{"formula": "surface dissociation step CH₃CH* + * → CH₃C* + H* on Ni/Si-terminated NiSi(111)", "xc": "harmonic transition-state theory on rev-vdW-DF2", "remark": "this method missed its lab check on barriers", "log10 of the forward rate constant in s⁻¹ (200 °C)": 2.7, "log10 of the forward rate constant in s⁻¹ (300 °C)": 4.6, "log10 of the forward rate constant in s⁻¹ (400 °C)": 5.9, "log10 of the backward rate constant in s⁻¹ (300 °C, per site at unit coverages)": 3.8}
{"formula": "the reaction cyclo[CCHCHCHCH]* → cyclo[CCCHCHCH]* + H* on Mo(110)", "xc": "harmonic transition-state theory on RPBE//rev-vdW-DF2", "log10 of the forward rate constant in s⁻¹ (200 °C)": 8.1, "log10 of the forward rate constant in s⁻¹ (300 °C)": 9.0, "log10 of the forward rate constant in s⁻¹ (400 °C)": 9.7, "log10 of the backward rate constant in s⁻¹ (300 °C, per site at unit coverages)": 3.8}
{"formula": "the reaction cyclo[CCCHCHCHCH]* → CCHCHCHCHC* on Ru(10-11)", "xc": "harmonic transition-state theory on optB88-vdW//rev-vdW-DF2", "remark": "the same calculation in rev-vdW-DF2 missed its lab check on barriers", "log10 of the forward rate constant in s⁻¹ (200 °C)": -0.1, "log10 of the forward rate constant in s⁻¹ (300 °C)": 2.3, "log10 of the forward rate constant in s⁻¹ (400 °C)": 4.0, "log10 of the backward rate constant in s⁻¹ (300 °C)": -2.4}
{"formula": "dissociation of adsorbed CH₃CHC(O)CHCHCHC into adsorbed CH₃CHC(O)CCHCHC and H on Ir(111)", "xc": "harmonic transition-state theory on rev-vdW-DF2", "remark": "this method missed its lab check on barriers", "log10 of the forward rate constant in s⁻¹ (200 °C)": 6.4, "log10 of the forward rate constant in s⁻¹ (300 °C)": 7.6, "log10 of the forward rate constant in s⁻¹ (400 °C)": 8.5, "log10 of the backward rate constant in s⁻¹ (300 °C, per site at unit coverages)": 8.1}
{"formula": "Langmuir–Hinshelwood step cyclo[CH(O)CH₂CH₂CHCHCH₂CH₂CH](a) + O(a) → cyclo[CCH₂CH₂CH(O)CHCH₂CH₂CH](a) + OH(a) over Rh(111)", "xc": "harmonic transition-state theory on rev-vdW-DF2", "remark": "this method missed its lab check on barriers", "log10 of the forward rate constant in s⁻¹ (200 °C, per site at unit coverages)": 3.7, "log10 of the forward rate constant in s⁻¹ (300 °C, per site at unit coverages)": 5.4, "log10 of the forward rate constant in s⁻¹ (400 °C, per site at unit coverages)": 6.6, "log10 of the backward rate constant in s⁻¹ (300 °C, per site at unit coverages)": 2.9}
{"formula": "the reaction cyclo[CH2CH2CH2CHCH]* → cyclo[CH2CH2CHCHCH]* + H* on Si-terminated tetragonal MoSi2(112)", "xc": "harmonic transition-state theory on rev-vdW-DF2", "remark": "this method missed its lab check on barriers", "log10 of the forward rate constant in s⁻¹ (200 °C)": 6.1, "log10 of the forward rate constant in s⁻¹ (300 °C)": 7.4, "log10 of the forward rate constant in s⁻¹ (400 °C)": 8.4, "log10 of the reaction probability per collision from the gas (300 °C)": -0.1}